{"formula": "oxidation of the Si–Ge bond in the SiGe cluster model Si(OH)₃-GeH₃ by H₂SO₅ in aqueous solution", "case": "3 further explicit waters, etchant at 1 mol/L, its parts already together, multistep oxidation", "xc": "r2SCAN-D4/SMD//B3LYP-D4", "remark": "this method missed its lab check", "ΔG of the reactant complex vs. separated reactants (25 °C) [kJ/mol]": 11.1, "Gibbs activation energy ΔG‡ of TS1 measured from the separate reactants (2 H transfers with formation of the Si-O bond, 25 °C) [kJ/mol]": 58.6, "ΔG of the adduct intermediate with respect to the separate reactants at 25 °C [kJ/mol]": 45.1, "Gibbs free energy of TS2 relative to the free reactants at 25 °C (Ge–O forms, Si–Ge breaks, O–O breaks and 2 H transfers) [kJ/mol]": 43.3, "ΔG of the product complex vs. separated reactants (25 °C) [kJ/mol]": -461.3}
{"formula": "interstitial O near the a-HfO₂/a-In₂O₃ interface", "case": "6.8 Å into the amorphous In2O3 from interface 1, bonded to 1 In + 2 O at charge +2, bonded to 4 In at charge -2", "xc": "HSE06", "remark": "one site in one model; shallow levels aren't counted; the defect moves or rebonds away from this site; its depth differs with its charge", "thermodynamically stable charge state with E_F at the valence band maximum of amorphous In₂O₃ [e]": 2, "stable charge state at the CBM of amorphous In₂O₃ [e]": 0.00}